K12C2TeSe [P2/m]
functional: DFT-PBEsol
average nearest-neighbor distance around Te (CN = 6): 3.420 Å

monoclinic Pb$_{4}$S$_{3}$SnTe$_{2}$ [No. 12]
functional: DFT-PBEsol
average nearest-neighbor distance around Te (CN = 6): 3.164 Å
average nearest-neighbor distance around S (CN = 6): 2.973 Å